Computed values

Task: estimate the DFT (r2SCAN) result for monoclinic ZnPt2Si2 (space group C2/m).
Answer: absorptive part of the interband relative permittivity at 3 eV 15 and absorptive part of the interband relative permittivity at 5 eV 9.4

Q: What does DFT (r2SCAN) give for La3Zn2Al (space group P-3m1)?
A: The absorptive part of the interband relative permittivity at 0.5 eV is 43, the absorptive part of the interband relative permittivity at 0.75 eV is 26, the absorptive part of the interband relative permittivity at 1 eV is 34, the absorptive part of the interband relative permittivity at 1.25 eV is 38, the absorptive part of the interband relative permittivity at 1.5 eV is 32 and the absorptive part of the interband relative permittivity at 2 eV is 22.

Q: What does r2SCAN+rVV10 give for trigonal PbAg2K3Cl9 (space group P-3m1)?
A: The absorptive part of the interband relative permittivity at 0.5 eV is 14, the absorptive part of the interband relative permittivity at 0.75 eV is 8.3, the absorptive part of the interband relative permittivity at 1 eV is 5.4, the absorptive part of the interband relative permittivity at 1.25 eV is 3.1, the absorptive part of the interband relative permittivity at 1.5 eV is 2.9 and the absorptive part of the interband relative permittivity at 2 eV is 1.2.

Q: What does DFT (r2SCAN) give for trigonal Mo4Nb3Ta2 (space group P-3m1)?
A: The absorptive part of the interband relative permittivity at 3 eV is 21 and the absorptive part of the interband relative permittivity at 5 eV is 20.

Q: What does DFT (r2SCAN) give for ScMgZn4 (space group F-43m)?
A: The absorptive part of the interband relative permittivity at 0.5 eV is 29, the absorptive part of the interband relative permittivity at 0.75 eV is 58, the absorptive part of the interband relative permittivity at 1 eV is 60, the absorptive part of the interband relative permittivity at 1.25 eV is 33, the absorptive part of the interband relative permittivity at 1.5 eV is 43 and the absorptive part of the interband relative permittivity at 2 eV is 16.

Task: estimate the DFT (r2SCAN) result for tetragonal Ag2EuSrS2F2 (space group P4mm).
Answer: absorptive part of the interband relative permittivity at 3 eV 1.1 and absorptive part of the interband relative permittivity at 5 eV 4.5

Task: estimate the DFT (r2SCAN) result for B2 TiRu (space group Pm-3m).
Answer: absorptive part of the interband relative permittivity at 3 eV 27 and absorptive part of the interband relative permittivity at 5 eV 14

Task: estimate the DFT (r2SCAN) result for Sr2Ni3PdAs4 (space group P-4m2).
Answer: absorptive part of the interband relative permittivity at 0.5 eV 55, absorptive part of the interband relative permittivity at 0.75 eV 48, absorptive part of the interband relative permittivity at 1 eV 34, absorptive part of the interband relative permittivity at 1.25 eV 23, absorptive part of the interband relative permittivity at 1.5 eV 15 and absorptive part of the interband relative permittivity at 2 eV 8.3

Task: estimate the DFT (r2SCAN) result for cubic Pt2Zr4N (space group Fd-3m).
Answer: absorptive part of the interband relative permittivity at 3 eV 13 and absorptive part of the interband relative permittivity at 5 eV 11

Task: estimate the DFT (r2SCAN) result for tetragonal Au3Mg (space group I4/mmm).
Answer: absorptive part of the interband relative permittivity at 3 eV 7.7 and absorptive part of the interband relative permittivity at 5 eV 4.3

Q: What does DFT (r2SCAN) give for orthorhombic Pd2CuSe2 (space group Ibam)?
A: The absorptive part of the interband relative permittivity at 3 eV is 8.9 and the absorptive part of the interband relative permittivity at 5 eV is 6.0.

Q: What does DFT (r2SCAN) give for orthorhombic Pd5Ge (space group Cmmm)?
A: The absorptive part of the interband relative permittivity at 3 eV is 12 and the absorptive part of the interband relative permittivity at 5 eV is 5.9.